At the transition-state theory on PBEsol with r2SCAN+rVV10's prefactor level, a single Cu adatom at an A step (with a square microfacet), with Si in every second site of its edge, of Cu(111) (remark: the same calculation in r2SCAN+rVV10 missed its lab check on barriers; the added element's arrangement is assumed) shows an on-terrace surface-diffusion hopping rate per path at 25 °C of 5.7e+10 s⁻¹.
At the transition-state theory on r2SCAN+rVV10 with PBEsol's prefactor level, an isolated Rh adatom at an Ru-alloyed B-type step edge on Rh(111) (Ru in alternate edge sites) (remark: this method missed its lab check on barriers; the slab's magnetism may be an artefact; the added element's arrangement is assumed) shows an on-terrace surface-diffusion hopping rate per path at 25 °C of 2.7e+09 s⁻¹, an on-terrace surface-diffusion hopping rate per path at 100 °C of 1.1e+10 s⁻¹ and an on-terrace surface-diffusion hopping rate per path at 250 °C of 5e+10 s⁻¹.